| Formula | Space group | Functional | Hole mass (harmonic mean over directions) [m_e] |
|---|---|---|---|
| ordered Na₂CuI₂.₅Cl₀.₅ | C2/m | PBEsol | 0.848 |